Computed values

## the aqueous equilibrium [Ru(H2O)6]³⁺ + C10H12N2O8⁴⁻ ⇌ [Ru(C10H12N2O8)(H2O)]⁻ + 5 H2O, ligand, in any protonation state: ethylenediaminetetraacetate
ωB97M-V/SMD//B3LYP-D4 with 12 explicit outer waters results
remark: this method missed its lab check; the method's mean absolute error on like measurements is 1.8 log units; a structure keeps a stray imaginary mode
log10 of the binding constant at 25 °C: 42.8
standard Gibbs energy of reaction at 25 °C: -244.4 kJ/mol

## formation of [GaCl(H$_{2}$O)$_{5}$]²⁺ from [Ga(H$_{2}$O)$_{6}$]³⁺ and Cl⁻ in aqueous solution with release of H$_{2}$O
LC-ωPBE-D3(BJ)/SMD//B3LYP-D4 with no outer waters results
remark: the same calculation in ωB97M-V/SMD missed its lab check; the method's mean absolute error on like measurements is 8.8 log units
log10 of the binding constant at 25 °C: 12.3

## the aqueous equilibrium [SiF5(H2O)]⁻ + F⁻ ⇌ [SiF6]²⁻ + H2O
DLPNO-CCSD(T)/CBS//B3LYP-D4 plus ωB97M-V/SMD solvation with no outer waters results
remark: the same calculation in ωB97M-V/SMD missed its lab check; the method's mean absolute error on like measurements is 9.5 log units
log10 of the binding constant at 25 °C: 16.4

## substitution of NH$_{3}$ for H$_{2}$O in aqueous [Pt(NH$_{3}$)$_{3}$(H$_{2}$O)]²⁺ to form [Pt(NH$_{3}$)$_{4}$]²⁺
LC-ωPBE-D3(BJ)/SMD//B3LYP-D4 with no outer waters results
remark: the same calculation in ωB97M-V/SMD missed its lab check; the method's mean absolute error on like measurements is 8.8 log units
log10 of the binding constant at 25 °C: 12.8